Calculated properties

When V₂ZnB₂ in #187 is calculated with GGA-PBE, the E<sub>f</sub> is -0.48 eV atom⁻¹.

When cesium tin tribromide (CsSnBr<sub>3</sub>) in Im-3 is calculated with HSE, the calculated bandgap energy is 0.92 eV.